Calculated properties

According to r²SCAN+rVV10, ZrTiGe2 (Pmn21) has a modulus of elasticity in shear of 78 GPa and an E-modulus of 198 GPa.